r2SCAN+D3(BJ)-ATM predicts that Mo replacing Ta in TaPt₉Cu₂ (P4/mmm, tetragonal) (substitution level 1/4) has a density of states N(E) averaged over approximately EF ± 0.4 eV of 0.836 states/eV per atom.

HSE06 gives the (010) surface plane of Ba₆PtS₅ (C2/m, monoclinic) (6.7 Å thick layer) a calculated VBM–CBM gap of 1.69 eV.

LDA predicts that the (110) surface plane of Co₃CuAl₄ (P4/mmm, tetragonal) (8.0 Å thick layer) has an E_vac − EF of 4.98 eV.

rev-vdW-DF2 gives the (110) surface plane of Ti₃Ir₂Pt (P4/mmm, tetragonal) (8.1 Å thick layer) an E_vac − EF of 4.34 eV.

AM05 gives Sb replacing S (next to 3 Bi) in ScBiS₃ (P2₁/m, monoclinic) (substitution level 1/24) a net spin magnetic moment per cell of 0.998 μ_B and a largest local magnetic moment (spin contribution) of 0.267 μ_B.

HSE06 predicts that the (100) surface plane of CaSn₄Se₆ (Cmm2, orthorhombic) (8.7 Å thick layer) has a calculated VBM–CBM gap of 0.00 eV.

mBEEF predicts that a (101̄0) slab of Sc₃NiAl₃Si₂ (roughly 11 angstroms thick, using the ordered phase's crystallographic axes, outermost scandium atoms replaced by yttrium) has an E_vac − EF of 2.92 eV.

HSE06 predicts that a (112̄0) slab of MgYAu₄Zn₂ (ca. 9 Å thick, outermost gold exchanged for silver) has a calculated VBM–CBM gap of 0.00 eV.

r2SCAN gives a neutral vacancy on the N sublattice (next to 3 Sc and 3 Y) in YSc₂AlN₄ (R3̄m, rhombohedral) (32-atom supercell) an average outward movement of the atoms coordinating the defect site of 0.056 Å and a greatest distance moved by any host atom of 0.075 Å.

r2SCAN gives a neutral vacancy on the Mg sublattice (site 2 of 2) in ordered Mg₀.₅Hg₀.₂₅Zn₀.₂₅Te (P3m1, trigonal) (32-atom supercell) an average outward movement of the atoms coordinating the defect site of -0.183 Å and a greatest distance moved by any host atom of 0.337 Å.

BEEF-vdW predicts that TaMoSi (Ima2, orthorhombic) (remark: doubtful: it includes the strain energy of another functional's geometry) has a formation enthalpy of -0.45 eV per atom.

HSE03 predicts that the (110) surface plane of Mg₄AgIn₅ (P4/mmm, tetragonal) (9.1 Å thick layer) has a calculated VBM–CBM gap of 0.00 eV.